Calculated properties

r2SCAN+rVV10 gives Au1 Ba1 La1 S2 Te1 (space group Cmcm) (remark: has imaginary modes) a largest imaginary phonon frequency of -23 1/cm, a frequency of the highest phonon mode of 255 1/cm and an ωLO,max at Γ of 255 1/cm.
HSE06 + spin-orbit coupling gives electrons in K2AgSb (space group Cmcm) a thermopower at 300 K for a doping level of 1e+18 cm⁻³ of -402 μV K⁻¹, a thermopower at 300 K for a doping level of 1e+19 cm⁻³ of -211 μV K⁻¹, a thermopower at 300 K for a doping level of 1e+20 cm⁻³ of -69 μV K⁻¹ and a thermopower at 300 K for a doping level of 1e+21 cm⁻³ of -44 μV K⁻¹.
r2SCAN+U and HSE06 predicts that cubic nickel iodine boracite (Ni3B7O13I) (remark: signs depend on the cell's orientation) has a d14 of 36.5 pC/N.
HSE06 + spin-orbit coupling gives electrons in the conduction band of Ag2 Be1 Se4 Si1 (space group I-4) a thermopower at 300 K for a doping level of 1e+18 cm⁻³ of -272 μV K⁻¹, a thermopower at 300 K for a doping level of 1e+19 cm⁻³ of -106 μV K⁻¹ and a thermopower at 300 K for a doping level of 1e+20 cm⁻³ of -28 μV K⁻¹.
HSE06 + spin-orbit coupling gives p-type carriers in F6 Hf1 Mg1 (space group R-3) (remark: The holes are so heavy that they may hop rather than move in bands, which the calculation assumes) a thermopower at 900 K for a doping level of 1e+18 cm⁻³ of 918 μV K⁻¹, a thermopower at 900 K for a doping level of 1e+19 cm⁻³ of 720 μV K⁻¹, a thermopower at 900 K for a doping level of 1e+20 cm⁻³ of 521 μV K⁻¹ and a thermopower at 900 K for a doping level of 1e+21 cm⁻³ of 323 μV K⁻¹.
r2SCAN meta-GGA predicts that ScAlN2 (space group Pmc21) (at 300 K) has a median phonon mean free path for heat conduction of 82 nm, a median heat-carrier speed of 4.9 km s⁻¹ and a median relaxation time τ of the heat carriers of 17 ps.
r2SCAN+rVV10 gives S6 Sb3 Y1 (space group P21/m) (remark: without LO-TO splitting) a maximum zone-center phonon frequency (no LO-TO splitting) of 360 1/cm.
r2SCAN meta-GGA predicts that Hf3 O8 Zr1 (space group P1) has a theoretical minimum direct band gap with spin-orbit coupling of 4.89 eV.
r2SCAN meta-GGA gives Al6 Cd4 O12 Te1 (space group I-43m) a root mean square displacement (RMSD) of oxygen atoms along a single axis at 0 K of 5.8 pm, a root mean square displacement (RMSD) of oxygen atoms along a single axis at 300 K of 9.5 pm, a root mean square displacement (RMSD) of aluminum atoms along a single axis at 0 K of 4.4 pm, a root mean square displacement (RMSD) of aluminum atoms along a single axis at 300 K of 7.4 pm, a root mean square displacement (RMSD) of cadmium atoms along a single axis at 0 K of 4.0 pm and a root mean square displacement (RMSD) of cadmium atoms along a single axis at 300 K of 9.6 pm.
r2SCAN meta-GGA gives Mg3MoO6 (space group R-3) a centroid of the Mg-projected phonon DOS of 303 1/cm, a centroid of the Mo-projected phonon DOS of 258 1/cm and a centroid of the O-projected phonon DOS of 442 1/cm.
r2SCAN meta-GGA predicts that AgIrS2 (space group P21/m) has an energy above the convex hull of 0.0 meV per atom, an atomisation energy per atom of 4.37 eV per atom, a mass per unit volume of 7.71 g/cm³ and a formation enthalpy with spin-orbit coupling of -0.396 eV per atom.
HSE06 + spin-orbit coupling gives electrons in the conduction band of Al1 Bi1 O3 (space group Pmc21) a thermopower at 600 K for a doping level of 1e+18 cm⁻³ of -528 μV K⁻¹, a thermopower at 600 K for a doping level of 1e+19 cm⁻³ of -331 μV K⁻¹, a thermopower at 600 K for a doping level of 1e+20 cm⁻³ of -150 μV K⁻¹ and a thermopower at 600 K for a doping level of 1e+21 cm⁻³ of -42 μV K⁻¹.
r2SCAN meta-GGA predicts that Nb1 O4 Sc1 (space group Pnc2) has a clamped-ion dielectric permittivity ε(∞) of 5.00, an ionic part of the relative permittivity of 20.2, a refractive index (RI) of 2.24, a n_max − n_min of 0.120, a normal-incidence reflectance below the band gap of 0.146 and an electronic polarizability of 9.56 Å³ per formula unit.
r2SCAN meta-GGA gives Al1 Cu2 Ga1 S4 (space group I-42m) (T = 300 K) a percentage ratio of third-order to harmonic forces under classical thermal sampling of 20, a four-phonon share of heat-carrying phonon scattering in per cent of 14 and an off-diagonal contribution to lattice thermal conductivity in percent of 1.
r2SCAN meta-GGA gives Bi1 F6 Rb1 (space group R-3) a position of the strongest infrared absorption band of 543 1/cm, a maximum IR mode intensity of 427 km/mol, a sum of IR intensities of 1033 km/mol and a highest longitudinal-optic (LO) polar mode frequency of 582 1/cm.
r2SCAN + spin-orbit coupling predicts that electrons in the conduction band of Ca1 Ge2 Pt1 (space group Immm) (remark: The undoped crystal's own electrons and holes change the coefficient by 10 μV/K or more up to 10²⁰ per cm³ at 300 K, up to 10²¹ at 600 K and up to 10²¹ at 900 K, and the second set's often at heavier doping and lower temperature too. Those values hang on the overlap, and on giving electrons and holes the same relaxation time. HSE06 gives these bands no gap) has a thermopower at 900 K for a doping level of 1e+18 cm⁻³ of -14 μV K⁻¹, a thermopower at 900 K for a doping level of 1e+19 cm⁻³ of -14 μV K⁻¹, a thermopower at 900 K for a doping level of 1e+20 cm⁻³ of -14 μV K⁻¹ and a thermopower at 900 K for a doping level of 1e+21 cm⁻³ of -11 μV K⁻¹.